Relaxed structures from a DFT study of these cases:
- H2 adsorbed on amorphous HfO2 with 6.7 OH per nm², carrying the product of O-H* + Ru(EtCp)(NC4H4) → O-Ru(EtCp)* + pyrrole
- the reaction Ru(EtCp)* + H2 → RuH* + EtCpH on amorphous HfO2 with 6.7 OH per nm², carrying the product of O-H* + Ru(EtCp)(NC4H4) → O-Ru(EtCp)* + pyrrole

They can include metastable forms and reference structures, such as a clean host or a free molecule. Learned potentials proposed many of the starting structures, and made any amorphous part.

A slab (C7H22Hf28O63Ru), relaxed in r2SCAN+rVV10 with the first 49 atoms held:
121
Lattice="11.0452 0 0 -0.3012 10.8186 0 0 0 30" pbc="T T F"
H 3.936 6.808 6
O 4.146 7.474 6.655
H 0.503 1.544 7.021
H 2.618 3.776 7.006
O 1.034 0.885 7.479
O 1.971 3.436 7.627
H 6.892 8.544 7.691
O 1.544 9.102 7.87
O 9.528 8.735 8.066
Hf 3.057 7.979 8.209
H 4.377 10.627 8.22
O 2.018 6.307 8.3
O 4.565 9.685 8.312
O 6.901 8.256 8.61
Hf -0.088 9.996 8.558
O 10.165 4.413 8.75
Hf 2.333 1.742 8.914
O 4.261 1.958 8.916
Hf 1.026 4.792 8.981
H 6.879 6.044 8.958
O 9.872 0.572 9.287
O 6.962 5.309 9.578
O 7.57 2.533 9.751
Hf 8.725 8.243 9.782
O 1.72 0.124 9.932
Hf 5.617 9.168 10.042
O 1.548 3.061 10.13
Hf 8.717 4.309 10.109
O 3.958 7.954 10.117
Hf 5.618 2.347 10.356
O 9.403 6.454 10.39
O 10.53 9.066 10.431
O 5.564 0.263 10.567
Hf 8.797 1.012 10.78
O 7.66 9.826 10.836
O 0.983 5.385 10.872
O 5.046 4.194 10.951
O 6.887 7.56 10.973
O 9.74 2.813 11.216
Hf 6.206 5.764 11.69
O 1.466 8.172 11.661
Hf 0.732 10.249 11.7
Hf -0.152 6.857 11.828
Hf 0.517 3.438 11.92
O 7.726 4.499 11.956
O 4.279 2.08 12.061
O 6.846 1.814 12.203
Hf 3.387 7.977 12.179
O 5.192 9.052 12.168
O 9.962 0.165 12.261
O 0.993 1.48 12.347
O 4.189 6.118 12.356
O 2.793 10.179 12.545
Hf 5.142 0.301 12.646
O 10.279 5.039 12.565
Hf 4.046 3.976 12.847
O 9.404 8.105 12.811
Hf 7.379 8.691 12.751
O 2.078 3.947 13.131
O 6.765 6.867 13.477
O 6.707 10.461 13.487
Hf 7.487 3.128 13.589
O 5.812 4.286 13.677
O 0.459 9.91 13.73
O 0.416 6.86 13.891
Hf 10.777 1.055 13.979
O -0.079 3.154 14.177
O 8.864 1.737 14.282
O 3.032 8.119 14.251
O 4.451 0.108 14.533
Hf 10.245 5.155 14.536
O 8.302 4.727 14.771
Hf 10.181 8.621 14.753
Hf 2.277 10.092 14.758
O 7.9 8.745 14.89
O 3.857 2.829 14.998
H 5.884 4.81 15.018
O 3.232 5.206 15.023
Hf 7.888 0.154 15.147
O 1.539 1.218 15.079
O 6.568 1.896 15.075
Hf 1.847 3.288 15.092
Hf 7.499 6.68 15.365
Hf 1.944 6.788 15.352
O 9.606 10.517 15.385
O 9.509 6.852 15.577
O 0.749 5.042 15.788
O 5.903 5.319 15.938
O 0.99 8.605 15.856
Hf 4.905 1.432 16.095
O 3.11 10.734 16.705
O 6.554 0.014 16.76
Hf 4.138 4.57 16.801
H 8.426 3.123 16.991
O 2.278 3.56 17.186
O 2.906 6.435 17.188
O 6.699 7.414 17.169
H 5.74 7.507 17.228
H 6.134 9.992 17.215
H 9.911 5.372 17.337
H 2.787 0.05 17.424
H 1.579 4.184 17.426
O 4.862 2.836 17.466
C 8.396 3.782 17.848
C 9.148 4.993 17.995
Ru 7.033 5.388 17.956
H 2.984 6.906 18.019
H 10.531 7.531 18.14
H 8.9 8.208 18.111
O 4.968 5.519 18.509
C 9.727 7.923 18.765
C 7.551 3.622 18.991
H 6.847 2.819 19.145
C 8.737 5.625 19.219
H 4.936 4.948 19.283
H 10.1 8.821 19.257
C 7.764 4.772 19.829
C 9.26 6.901 19.796
H 8.483 7.336 20.431
H 10.093 6.648 20.465
H 7.251 4.993 20.756

A slab (C7H24Hf28O63Ru), relaxed in r2SCAN+rVV10 with the first 49 atoms held:
123
Lattice="11.0452 0 0 -0.3012 10.8186 0 0 0 30" pbc="T T F"
H 3.936 6.808 6
O 4.146 7.474 6.655
H 0.503 1.544 7.021
H 2.618 3.776 7.006
O 1.034 0.885 7.479
O 1.971 3.436 7.627
H 6.892 8.544 7.691
O 1.544 9.102 7.87
O 9.528 8.735 8.066
Hf 3.057 7.979 8.209
H 4.377 10.627 8.22
O 2.018 6.307 8.3
O 4.565 9.685 8.312
O 6.901 8.256 8.61
Hf -0.088 9.996 8.558
O 10.165 4.413 8.75
Hf 2.333 1.742 8.914
O 4.261 1.958 8.916
Hf 1.026 4.792 8.981
H 6.879 6.044 8.958
O 9.872 0.572 9.287
O 6.962 5.309 9.578
O 7.57 2.533 9.751
Hf 8.725 8.243 9.782
O 1.72 0.124 9.932
Hf 5.617 9.168 10.042
O 1.548 3.061 10.13
Hf 8.717 4.309 10.109
O 3.958 7.954 10.117
Hf 5.618 2.347 10.356
O 9.403 6.454 10.39
O 10.53 9.066 10.431
O 5.564 0.263 10.567
Hf 8.797 1.012 10.78
O 7.66 9.826 10.836
O 0.983 5.385 10.872
O 5.046 4.194 10.951
O 6.887 7.56 10.973
O 9.74 2.813 11.216
Hf 6.206 5.764 11.69
O 1.466 8.172 11.661
Hf 0.732 10.249 11.7
Hf -0.152 6.857 11.828
Hf 0.517 3.438 11.92
O 7.726 4.499 11.956
O 4.279 2.08 12.061
O 6.846 1.814 12.203
Hf 3.387 7.977 12.179
O 5.192 9.052 12.168
O 9.969 0.173 12.257
O 1.003 1.489 12.357
O 4.191 6.126 12.363
O 10.274 5.041 12.563
O 2.786 10.186 12.554
Hf 5.146 0.302 12.65
O 9.403 8.109 12.812
Hf 7.377 8.691 12.751
Hf 4.044 3.953 12.853
O 2.066 4.023 13.142
O 6.769 6.869 13.477
O 6.715 10.466 13.481
Hf 7.477 3.142 13.583
O 5.806 4.301 13.682
O 0.452 9.911 13.731
O 0.41 6.863 13.893
Hf 10.771 1.059 13.984
O -0.072 3.155 14.173
O 8.857 1.747 14.294
O 3.021 8.111 14.254
O 4.477 0.045 14.544
Hf 10.245 5.153 14.534
O 3.812 2.75 14.81
O 8.299 4.73 14.779
Hf 10.171 8.626 14.752
Hf 2.272 10.092 14.757
O 7.896 8.746 14.889
O 6.545 1.906 15.037
Hf 7.876 0.163 15.149
O 1.515 1.214 15.099
Hf 1.858 3.286 15.084
H 5.857 4.834 15.087
O 3.254 5.211 15.126
Hf 7.509 6.678 15.364
Hf 1.922 6.796 15.358
O 9.593 10.52 15.385
O 9.515 6.851 15.581
O 0.749 5.042 15.781
O 0.988 8.613 15.858
Hf 4.866 1.483 16.026
O 5.888 5.362 15.981
O 3.079 10.802 16.704
O 6.533 0.087 16.761
H 8.278 3.026 16.942
Hf 4.107 4.701 16.917
O 2.286 3.572 17.191
O 6.86 7.396 17.221
H 9.911 5.169 17.306
O 2.772 6.475 17.268
H 6.1 10.106 17.279
H 2.716 0.21 17.363
O 4.82 2.917 17.375
H 1.556 4.175 17.398
H 5.927 7.581 17.379
C 8.308 3.664 17.815
C 9.137 4.823 17.971
Ru 7.062 5.356 17.973
H 2.862 7.066 18.016
H 10.719 7.219 18.155
H 9.156 8.034 18.16
H 4.173 9.179 18.249
O 5.015 5.716 18.528
H 4.541 8.74 18.732
C 9.961 7.668 18.799
C 7.472 3.535 18.968
H 6.721 2.777 19.119
C 8.793 5.451 19.218
H 10.418 8.521 19.302
H 4.92 5.351 19.412
C 7.774 4.651 19.824
C 9.419 6.669 19.816
H 10.234 6.338 20.474
H 8.684 7.154 20.465
H 7.294 4.882 20.766

A slab (C7H24Hf28O63Ru), relaxed in r2SCAN+rVV10 with the first 49 atoms held:
123
Lattice="11.0452 0 0 -0.3012 10.8186 0 0 0 30" pbc="T T F"
H 3.936 6.808 6
O 4.146 7.474 6.655
H 0.503 1.544 7.021
H 2.618 3.776 7.006
O 1.034 0.885 7.479
O 1.971 3.436 7.627
H 6.892 8.544 7.691
O 1.544 9.102 7.87
O 9.528 8.735 8.066
Hf 3.057 7.979 8.209
H 4.377 10.627 8.22
O 2.018 6.307 8.3
O 4.565 9.685 8.312
O 6.901 8.256 8.61
Hf -0.088 9.996 8.558
O 10.165 4.413 8.75
Hf 2.333 1.742 8.914
O 4.261 1.958 8.916
Hf 1.026 4.792 8.981
H 6.879 6.044 8.958
O 9.872 0.572 9.287
O 6.962 5.309 9.578
O 7.57 2.533 9.751
Hf 8.725 8.243 9.782
O 1.72 0.124 9.932
Hf 5.617 9.168 10.042
O 1.548 3.061 10.13
Hf 8.717 4.309 10.109
O 3.958 7.954 10.117
Hf 5.618 2.347 10.356
O 9.403 6.454 10.39
O 10.53 9.066 10.431
O 5.564 0.263 10.567
Hf 8.797 1.012 10.78
O 7.66 9.826 10.836
O 0.983 5.385 10.872
O 5.046 4.194 10.951
O 6.887 7.56 10.973
O 9.74 2.813 11.216
Hf 6.206 5.764 11.69
O 1.466 8.172 11.661
Hf 0.732 10.249 11.7
Hf -0.152 6.857 11.828
Hf 0.517 3.438 11.92
O 7.726 4.499 11.956
O 4.279 2.08 12.061
O 6.846 1.814 12.203
Hf 3.387 7.977 12.179
O 5.192 9.052 12.168
O 9.969 0.171 12.257
O 1.002 1.488 12.356
O 4.189 6.124 12.36
O 10.275 5.04 12.563
O 2.787 10.185 12.553
Hf 5.146 0.302 12.65
O 9.403 8.105 12.812
Hf 7.377 8.689 12.751
Hf 4.045 3.956 12.851
O 2.068 4.014 13.139
O 6.768 6.869 13.477
O 6.713 10.464 13.481
Hf 7.479 3.14 13.585
O 5.807 4.299 13.682
O 0.453 9.91 13.731
O 0.408 6.864 13.895
Hf 10.772 1.058 13.983
O -0.073 3.156 14.173
O 8.858 1.744 14.291
O 3.02 8.112 14.254
O 4.475 0.052 14.544
Hf 10.246 5.154 14.534
O 3.818 2.76 14.832
O 8.3 4.733 14.771
Hf 10.172 8.624 14.752
Hf 2.273 10.093 14.757
O 7.899 8.745 14.887
O 6.55 1.905 15.043
Hf 7.878 0.161 15.147
O 1.517 1.214 15.097
Hf 1.857 3.286 15.082
H 5.86 4.834 15.072
O 3.251 5.212 15.112
Hf 7.513 6.678 15.364
Hf 1.921 6.797 15.36
O 9.595 10.52 15.385
O 9.52 6.853 15.598
O 0.752 5.039 15.78
O 0.987 8.613 15.86
Hf 4.871 1.48 16.035
O 5.889 5.359 15.971
O 3.083 10.798 16.706
O 6.54 0.082 16.761
Hf 4.11 4.688 16.901
H 8.086 2.862 17.102
O 2.288 3.568 17.188
H 9.859 4.943 17.172
O 6.852 7.398 17.215
O 2.783 6.467 17.259
H 6.113 10.103 17.284
H 2.723 0.198 17.371
O 4.832 2.912 17.387
H 1.563 4.176 17.397
H 5.917 7.585 17.362
C 8.202 3.584 17.898
C 9.089 4.708 17.889
Ru 7.046 5.354 17.95
H 2.882 7.045 18.018
H 4.202 9.173 18.254
O 5.004 5.706 18.518
H 9.873 7.225 18.471
H 4.568 8.737 18.741
C 7.434 3.626 19.099
C 8.849 5.485 19.071
H 6.656 2.927 19.367
H 4.922 5.322 19.395
C 9.551 6.759 19.408
H 7.797 7.986 19.672
C 7.831 4.812 19.822
H 10.468 6.513 19.959
C 8.709 7.738 20.217
H 9.261 8.66 20.403
H 7.418 5.152 20.761
H 8.428 7.32 21.186

A slab (C7H22Hf28O63Ru), relaxed in r2SCAN+rVV10 with the first 49 atoms held:
121
Lattice="11.0452 0 0 -0.3012 10.8186 0 0 0 30" pbc="T T F"
H 3.936 6.808 6
O 4.146 7.474 6.655
H 0.503 1.544 7.021
H 2.618 3.776 7.006
O 1.034 0.885 7.479
O 1.971 3.436 7.627
H 6.892 8.544 7.691
O 1.544 9.102 7.87
O 9.528 8.735 8.066
Hf 3.057 7.979 8.209
H 4.377 10.627 8.22
O 2.018 6.307 8.3
O 4.565 9.685 8.312
O 6.901 8.256 8.61
Hf -0.088 9.996 8.558
O 10.165 4.413 8.75
Hf 2.333 1.742 8.914
O 4.261 1.958 8.916
Hf 1.026 4.792 8.981
H 6.879 6.044 8.958
O 9.872 0.572 9.287
O 6.962 5.309 9.578
O 7.57 2.533 9.751
Hf 8.725 8.243 9.782
O 1.72 0.124 9.932
Hf 5.617 9.168 10.042
O 1.548 3.061 10.13
Hf 8.717 4.309 10.109
O 3.958 7.954 10.117
Hf 5.618 2.347 10.356
O 9.403 6.454 10.39
O 10.53 9.066 10.431
O 5.564 0.263 10.567
Hf 8.797 1.012 10.78
O 7.66 9.826 10.836
O 0.983 5.385 10.872
O 5.046 4.194 10.951
O 6.887 7.56 10.973
O 9.74 2.813 11.216
Hf 6.206 5.764 11.69
O 1.466 8.172 11.661
Hf 0.732 10.249 11.7
Hf -0.152 6.857 11.828
Hf 0.517 3.438 11.92
O 7.726 4.499 11.956
O 4.279 2.08 12.061
O 6.846 1.814 12.203
Hf 3.387 7.977 12.179
O 5.192 9.052 12.168
O 9.969 0.173 12.257
O 1.003 1.488 12.357
O 4.189 6.124 12.361
Hf 5.146 0.302 12.649
O 10.274 5.04 12.562
O 2.787 10.185 12.552
O 9.403 8.107 12.812
Hf 7.377 8.69 12.752
Hf 4.045 3.955 12.851
O 2.067 4.019 13.143
O 6.768 6.869 13.477
O 6.714 10.465 13.481
Hf 7.477 3.141 13.584
O 5.806 4.3 13.681
O 0.452 9.911 13.731
O 0.41 6.862 13.892
Hf 10.772 1.058 13.984
O -0.072 3.155 14.174
O 8.858 1.747 14.293
O 3.021 8.112 14.254
O 4.474 0.053 14.54
Hf 10.245 5.152 14.534
O 3.815 2.756 14.825
O 8.299 4.729 14.778
Hf 10.171 8.625 14.752
Hf 2.274 10.093 14.758
O 7.895 8.745 14.89
O 6.549 1.907 15.044
Hf 7.877 0.163 15.148
O 1.518 1.214 15.098
Hf 1.858 3.285 15.085
H 5.859 4.832 15.084
O 3.253 5.213 15.123
Hf 7.508 6.677 15.364
Hf 1.921 6.797 15.357
O 9.593 10.52 15.384
O 9.514 6.85 15.58
O 0.748 5.042 15.783
O 0.985 8.61 15.859
Hf 4.867 1.478 16.032
O 5.891 5.356 15.98
O 3.09 10.787 16.7
O 6.536 0.081 16.76
H 8.278 3.017 16.94
Hf 4.108 4.692 16.912
O 2.284 3.574 17.192
O 6.855 7.391 17.223
H 9.913 5.159 17.305
O 2.778 6.474 17.264
H 6.099 10.089 17.261
H 2.743 0.162 17.384
O 4.82 2.91 17.384
H 1.556 4.182 17.392
H 5.918 7.551 17.386
C 8.308 3.655 17.813
C 9.137 4.814 17.969
Ru 7.064 5.348 17.97
H 2.836 7.048 18.03
H 10.725 7.203 18.159
H 9.165 8.023 18.155
O 5.016 5.709 18.52
C 9.965 7.656 18.799
C 7.472 3.527 18.965
H 6.719 2.77 19.116
C 8.793 5.442 19.216
H 10.423 8.509 19.302
H 4.92 5.353 19.407
C 7.774 4.642 19.822
C 9.418 6.661 19.815
H 10.228 6.329 20.478
H 8.679 7.148 20.459
H 7.294 4.874 20.765

A slab (C7H22Hf28O63Ru), relaxed in r2SCAN+rVV10 with the first 49 atoms held:
121
Lattice="11.0452 0 0 -0.3012 10.8186 0 0 0 30" pbc="T T F"
H 3.936 6.808 6
O 4.146 7.474 6.655
H 0.503 1.544 7.021
H 2.618 3.776 7.006
O 1.034 0.885 7.479
O 1.971 3.436 7.627
H 6.892 8.544 7.691
O 1.544 9.102 7.87
O 9.528 8.735 8.066
Hf 3.057 7.979 8.209
H 4.377 10.627 8.22
O 2.018 6.307 8.3
O 4.565 9.685 8.312
O 6.901 8.256 8.61
Hf -0.088 9.996 8.558
O 10.165 4.413 8.75
Hf 2.333 1.742 8.914
O 4.261 1.958 8.916
Hf 1.026 4.792 8.981
H 6.879 6.044 8.958
O 9.872 0.572 9.287
O 6.962 5.309 9.578
O 7.57 2.533 9.751
Hf 8.725 8.243 9.782
O 1.72 0.124 9.932
Hf 5.617 9.168 10.042
O 1.548 3.061 10.13
Hf 8.717 4.309 10.109
O 3.958 7.954 10.117
Hf 5.618 2.347 10.356
O 9.403 6.454 10.39
O 10.53 9.066 10.431
O 5.564 0.263 10.567
Hf 8.797 1.012 10.78
O 7.66 9.826 10.836
O 0.983 5.385 10.872
O 5.046 4.194 10.951
O 6.887 7.56 10.973
O 9.74 2.813 11.216
Hf 6.206 5.764 11.69
O 1.466 8.172 11.661
Hf 0.732 10.249 11.7
Hf -0.152 6.857 11.828
Hf 0.517 3.438 11.92
O 7.726 4.499 11.956
O 4.279 2.08 12.061
O 6.846 1.814 12.203
Hf 3.387 7.977 12.179
O 5.192 9.052 12.168
O 9.971 0.175 12.257
O 1.006 1.492 12.36
O 4.191 6.127 12.367
Hf 5.147 0.302 12.649
O 10.271 5.04 12.563
O 2.785 10.187 12.554
Hf 7.378 8.692 12.749
O 9.403 8.111 12.807
Hf 4.043 3.945 12.851
O 2.063 4.044 13.152
O 6.774 6.867 13.476
O 6.716 10.467 13.477
Hf 7.47 3.147 13.584
O 5.8 4.301 13.684
O 0.452 9.913 13.732
O 0.403 6.863 13.893
Hf 10.771 1.062 13.986
O -0.07 3.157 14.174
O 8.855 1.752 14.293
O 3.017 8.111 14.255
O 4.477 0.04 14.541
Hf 10.237 5.15 14.535
Hf 10.166 8.63 14.748
O 3.797 2.736 14.783
O 8.291 4.73 14.791
Hf 2.272 10.093 14.76
O 7.897 8.749 14.884
O 6.54 1.905 15.03
Hf 7.875 0.168 15.145
O 1.51 1.215 15.105
Hf 1.857 3.289 15.09
H 5.84 4.838 15.13
O 3.249 5.215 15.182
Hf 7.503 6.685 15.363
Hf 1.912 6.795 15.35
O 9.591 10.524 15.384
O 9.508 6.856 15.578
O 0.735 5.042 15.788
O 0.977 8.609 15.861
Hf 4.859 1.489 16.014
O 5.858 5.391 15.998
O 3.085 10.803 16.7
O 6.534 0.09 16.756
H 8.256 3.134 17.032
Hf 4.083 4.72 16.978
H 5.773 7.632 17.101
O 2.271 3.567 17.208
O 6.726 7.489 17.167
O 4.828 2.94 17.347
H 9.856 5.307 17.345
O 2.739 6.544 17.284
H 6.111 10.098 17.26
H 2.729 0.201 17.369
H 1.527 4.154 17.41
C 8.269 3.798 17.885
C 9.077 4.977 18.011
Ru 6.992 5.479 17.975
H 2.462 7.044 18.055
H 10.527 7.475 18.097
H 8.93 8.22 18.148
O 4.948 5.675 18.596
C 9.771 7.895 18.763
H 4.724 6.569 18.862
C 7.424 3.696 19.031
H 6.669 2.943 19.192
C 8.712 5.635 19.239
H 10.204 8.774 19.244
C 9.309 6.882 19.805
C 7.699 4.839 19.857
H 10.159 6.59 20.436
H 8.579 7.342 20.478
H 7.183 5.098 20.77

A slab (H14Hf28O63Ru), relaxed in r2SCAN+rVV10 with the first 49 atoms held:
106
Lattice="11.0452 0 0 -0.3012 10.8186 0 0 0 30" pbc="T T F"
H 3.936 6.808 6
O 4.146 7.474 6.655
H 0.503 1.544 7.021
H 2.618 3.776 7.006
O 1.034 0.885 7.479
O 1.971 3.436 7.627
H 6.892 8.544 7.691
O 1.544 9.102 7.87
O 9.528 8.735 8.066
Hf 3.057 7.979 8.209
H 4.377 10.627 8.22
O 2.018 6.307 8.3
O 4.565 9.685 8.312
O 6.901 8.256 8.61
Hf -0.088 9.996 8.558
O 10.165 4.413 8.75
Hf 2.333 1.742 8.914
O 4.261 1.958 8.916
Hf 1.026 4.792 8.981
H 6.879 6.044 8.958
O 9.872 0.572 9.287
O 6.962 5.309 9.578
O 7.57 2.533 9.751
Hf 8.725 8.243 9.782
O 1.72 0.124 9.932
Hf 5.617 9.168 10.042
O 1.548 3.061 10.13
Hf 8.717 4.309 10.109
O 3.958 7.954 10.117
Hf 5.618 2.347 10.356
O 9.403 6.454 10.39
O 10.53 9.066 10.431
O 5.564 0.263 10.567
Hf 8.797 1.012 10.78
O 7.66 9.826 10.836
O 0.983 5.385 10.872
O 5.046 4.194 10.951
O 6.887 7.56 10.973
O 9.74 2.813 11.216
Hf 6.206 5.764 11.69
O 1.466 8.172 11.661
Hf 0.732 10.249 11.7
Hf -0.152 6.857 11.828
Hf 0.517 3.438 11.92
O 7.726 4.499 11.956
O 4.279 2.08 12.061
O 6.846 1.814 12.203
Hf 3.387 7.977 12.179
O 5.192 9.052 12.168
O 9.945 0.159 12.267
O 0.974 1.472 12.338
O 4.196 6.133 12.354
O 10.274 5.044 12.607
O 2.789 10.183 12.559
Hf 5.174 0.315 12.654
Hf 7.398 8.685 12.734
Hf 4.053 3.984 12.836
O 9.422 8.107 12.828
O 2.077 3.889 13.123
O 6.812 6.862 13.424
O 6.731 10.438 13.474
Hf 7.433 3.15 13.598
O 5.801 4.322 13.653
O 0.46 9.911 13.728
O 0.443 6.836 13.9
Hf 10.758 1.057 13.975
O -0.085 3.144 14.182
O 8.85 1.754 14.299
O 3.032 8.12 14.262
O 4.458 0.115 14.536
Hf 10.262 5.129 14.591
Hf 2.284 10.11 14.749
Hf 10.201 8.63 14.762
O 6.507 1.807 14.924
O 3.204 5.248 14.888
H 5.18 6.163 14.865
O 7.903 8.735 14.929
O 3.858 2.863 14.99
O 8.272 4.69 14.962
Hf 7.884 0.157 15.139
O 1.532 1.217 15.073
Hf 1.842 3.278 15.083
Hf 7.561 6.682 15.336
Hf 1.93 6.808 15.369
O 9.606 10.519 15.379
O 9.587 6.845 15.587
O 0.781 4.991 15.806
O 5.503 6.245 15.784
O 1.004 8.63 15.86
Hf 4.919 1.468 16.06
Hf 4.21 4.67 16.594
O 3.412 0.01 16.715
O 6.535 0.054 16.746
O 5.415 3.076 17.133
O 2.507 3.474 17.15
Ru 6.731 4.786 17.118
O 2.881 6.342 17.205
H 6.056 10.067 17.24
H 2.765 0.146 17.413
O 7.491 6.728 17.428
H 1.852 3.99 17.636
H 8.349 6.741 17.861
H 3.21 6.893 17.918
H 7.542 3.987 18.206
O 5.218 5.375 18.376
H 5.269 4.771 19.123

A slab (C7H24Hf28O63Ru), relaxed in r2SCAN+rVV10 with the first 49 atoms held:
123
Lattice="11.0452 0 0 -0.3012 10.8186 0 0 0 30" pbc="T T F"
H 3.936 6.808 6
O 4.146 7.474 6.655
H 0.503 1.544 7.021
H 2.618 3.776 7.006
O 1.034 0.885 7.479
O 1.971 3.436 7.627
H 6.892 8.544 7.691
O 1.544 9.102 7.87
O 9.528 8.735 8.066
Hf 3.057 7.979 8.209
H 4.377 10.627 8.22
O 2.018 6.307 8.3
O 4.565 9.685 8.312
O 6.901 8.256 8.61
Hf -0.088 9.996 8.558
O 10.165 4.413 8.75
Hf 2.333 1.742 8.914
O 4.261 1.958 8.916
Hf 1.026 4.792 8.981
H 6.879 6.044 8.958
O 9.872 0.572 9.287
O 6.962 5.309 9.578
O 7.57 2.533 9.751
Hf 8.725 8.243 9.782
O 1.72 0.124 9.932
Hf 5.617 9.168 10.042
O 1.548 3.061 10.13
Hf 8.717 4.309 10.109
O 3.958 7.954 10.117
Hf 5.618 2.347 10.356
O 9.403 6.454 10.39
O 10.53 9.066 10.431
O 5.564 0.263 10.567
Hf 8.797 1.012 10.78
O 7.66 9.826 10.836
O 0.983 5.385 10.872
O 5.046 4.194 10.951
O 6.887 7.56 10.973
O 9.74 2.813 11.216
Hf 6.206 5.764 11.69
O 1.466 8.172 11.661
Hf 0.732 10.249 11.7
Hf -0.152 6.857 11.828
Hf 0.517 3.438 11.92
O 7.726 4.499 11.956
O 4.279 2.08 12.061
O 6.846 1.814 12.203
Hf 3.387 7.977 12.179
O 5.192 9.052 12.168
O 9.965 0.155 12.244
O 0.985 1.476 12.339
O 4.2 6.135 12.361
O 2.793 10.17 12.548
Hf 5.188 0.314 12.646
O 10.269 5.045 12.606
Hf 7.391 8.695 12.749
Hf 4.052 3.98 12.833
O 9.415 8.112 12.827
O 2.075 3.896 13.126
O 6.822 6.863 13.434
O 6.722 10.443 13.521
Hf 7.437 3.151 13.601
O 5.8 4.318 13.648
O 0.467 9.905 13.722
O 0.448 6.831 13.893
Hf 10.755 1.052 13.962
O 10.955 3.14 14.18
O 8.846 1.74 14.25
O 3.036 8.126 14.269
O 4.416 0.189 14.501
Hf 10.25 5.122 14.59
Hf 2.28 10.114 14.729
H 5.152 6.19 14.848
Hf 10.199 8.619 14.754
O 3.197 5.259 14.895
O 6.54 1.845 14.996
O 3.858 2.891 14.994
O 8.265 4.673 14.98
O 7.889 8.729 14.957
O 1.53 1.221 15.073
Hf 1.833 3.277 15.081
Hf 7.896 0.184 15.195
Hf 7.558 6.693 15.348
O 9.608 10.497 15.322
Hf 1.918 6.808 15.363
O 9.585 6.835 15.567
O 0.77 4.985 15.807
O 5.489 6.248 15.762
O 0.997 8.625 15.859
Hf 4.902 1.472 16.055
Hf 4.206 4.674 16.586
O 6.04 10.715 16.633
O 3.121 10.784 16.695
H 5.643 9.851 16.78
Ru 6.732 4.777 17.099
O 5.392 3.069 17.168
O 2.497 3.478 17.153
O 2.871 6.339 17.208
H 10.161 2.794 17.275
H 2.814 0.018 17.437
O 7.503 6.708 17.432
H 7.801 1.766 17.643
C 9.969 1.788 17.634
H 1.839 4.006 17.623
C 8.738 1.233 17.75
H 8.196 9.856 17.824
H 3.131 6.885 17.952
H 6.807 7.01 18.026
C 10.985 0.868 18.109
H 1 1.08 18.08
H 7.532 3.992 18.199
H 1.557 9.231 18.159
O 5.255 5.421 18.367
C 8.608 10.703 18.39
H 10.324 8.456 18.533
C 10.089 10.557 18.56
H 5.295 4.827 19.124
C 10.683 9.311 19.121
C 1.157 9.284 19.173
H 8.084 10.67 19.355
H 1.506 8.403 19.716
H 1.557 10.165 19.683
H 10.269 9.155 20.126
